[PBEsol] Al4N2PAs [#6] (remark: without LO-TO splitting): highest zone-center phonon frequency = 647 cm-1
[PBEsol] Na4Ba3SrAs4 [#215] (remark: doubtful): mean electronic relative permittivity = 6.873, long-wavelength refractive index (mean over directions) = 2.622
[LDA (VWN)] dimagnesium silicide (Mg2Si) [#225], +2.4% uniaxial deformation along [001], cell otherwise fixed (remark: doubtful: the gap is so narrow that the bands may be crossed or inverted): calculated smallest direct gap = 1.592 eV; vs experiment: unstrained Mg2Si (Fm-3m): smallest direct gap = 2.17 eV
[PET-OMAD-S (machine-learned potential)] HgCd3S2Se2 [#160]: formation energy = -0.49 eV/atom
[HSE06] Sc2Ag3 [#139]: elastic constant C33 = 125.0 GPa, elastic constant C44 = 49.63 GPa, Poisson's ratio (Hill average) = 0.308
[MS1] YRu2B2 [#139]: calculated band gap = 0.00 eV
[HSE06] SrNbNO2 [#108], under uniaxial strain of +0.5% in the [110] direction: lattice constant a = 5.574 Å, lattice constant c = 8.613 Å, density = 5.622 g/cm³, mean distance to the nearest neighbour = 2.039 Å, shortest distance from Nb to its first shell of neighbours = 1.805 Å, longest distance from Nb to its first shell of neighbours = 2.028 Å
[rMS-RPBEl] Cs2MgSnTe4 [#121]: formation energy = -0.81 eV/atom
[r²SCAN+D3(BJ)] BiSbTe3 [#10]: volume = 33.9 Å³/atom
[MS2] NaY2AgSe4 [P2/m] (remark: doubtful): hole mass (harmonic mean over directions) = 0.604 m_e
[PBEsol] LaZrCu2Sb2 [#164]: resistivity times mean free path, ρλ (along c) = 21.40 10⁻¹⁶ Ω m², Poisson's ratio (Hill average) = 0.266, longitudinal speed of sound in a polycrystal = 4.676 km/s, transverse speed of sound in a polycrystal = 2.640 km/s, elastic Debye temperature = 316.4 K
[mBEEF] Rh4IrAl5 [#123]: density of states within about 0.2 eV of the Fermi level = 0.218 states/eV per atom
[r²SCANh] MgSnSeO6 [#149]: calculated smallest direct gap = 3.478 eV
[PET-OMat-S (machine-learned potential)] In3AlP2As2 [#160]: formation energy = -0.28 eV/atom
[LDA] CsSnSb [P3m1]: volume = 38.5 Å³/atom
[r²SCAN] L12 Pt3Ni [Pm-3m], +2.25% shear strain between [110] and [001] (remark: doubtful): spin polarisation near the Fermi level = -30.91 %